Computed values

| compound | space group | system | theory | result |
|---|---|---|---|---|
| α-SnSe | - | under +4.5% shear between [010] and [100] | r2SCAN+rVV10 | min. optical phonon freq. at Γ (imag. as negative) 31.47 1/cm |
| InAl₄N₂As₃ | #160 | - | GGA-PBEsol | min. optical phonon freq. at Γ (imag. as negative) 44.55 1/cm |
| TiPt₂O₆ | #162 | - | PET-OMat-S (machine-learned potential) | min. optical phonon freq. at Γ (imag. as negative) 145.7 1/cm; average κ_L at 300 K 22.38 W m⁻¹ K⁻¹; κ_ph(300 K) perpendicular to the c axis 25.92 W m⁻¹ K⁻¹; lattice thermal conductivity in the c direction at 300 K 15.30 W m⁻¹ K⁻¹; mean phonon thermal conductivity κ_ph at 300 K, excluding phonon-isotope scattering 22.63 W m⁻¹ K⁻¹ |
| Cu₂CdSiS₂Te₂ | #5 | +2% [001] uniaxial strain, lateral dimensions fixed | PET-OMat-S (machine-learned potential) | min. optical phonon freq. at Γ (imag. as negative) 50.03 1/cm |
| Ti₂Sn | #139 | keeping the Hf₂Sn lattice | GGA-PBEsol | min. optical phonon freq. at Γ (imag. as negative) 135.9 1/cm |
| CsOsF₆ | #148 | +3% [1-100] uniaxial strain, lateral dimensions fixed | PET-OMat-S (machine-learned potential) | min. optical phonon freq. at Γ (imag. as negative) 24.40 1/cm |
| FeIn | #191 | - | GGA-PBEsol | min. optical phonon freq. at Γ (imag. as negative) 71.65 1/cm |
| Zn2AlNO2 | Cmc21 | - | r²SCAN | min. optical phonon freq. at Γ (imag. as negative) 116.5 1/cm; average κ_L at 300 K 25.36 W m⁻¹ K⁻¹; mean phonon thermal conductivity κ_ph at 300 K, excluding phonon-isotope scattering 26.71 W m⁻¹ K⁻¹ |
| A15 Ti₃Ir | #223 | +1.2% equibiaxial strain in (001) | GGA-PBEsol | min. optical phonon freq. at Γ (imag. as negative) 104.4 1/cm |
| ordered In₀.₅Ga₀.₅Br₃ | #5 | - | r2SCAN+D3(BJ) | min. optical phonon freq. at Γ (imag. as negative) 59.12 1/cm |
| WVSi₂ | #187 | - | GGA-PBEsol | min. optical phonon freq. at Γ (imag. as negative) 172.4 1/cm; c-axis resistivity due to electron-phonon scattering at 300 K 20.23 μΩ-cm; electronic mean free path at T = 300 K 5.665 nm |
| Rb3BAs2 | C2/c | +5.4% shear strain between [001] and [010] | r²SCAN | min. optical phonon freq. at Γ (imag. as negative) 41.74 1/cm; ⟨ε_∞⟩ 4.203; long-wavelength index of refraction (isotropic average) 2.050 |